First-principles data

compound	symmetry	system	theory	theoretical smallest valence-to-conduction band gap at the same k-point [eV]	measured
Al3GaInSb5	R3m	-	hybrid DFT (HSE06)	0.806	-
α-B	-	+1.5% axial strain in the [11-20] direction	hybrid DFT (HSE06)	2.670	B (amorphous): smallest direct gap = 2.08 eV (298 K, onset of direct absorption, tentative assignment, 0.37 um film, optical absorption)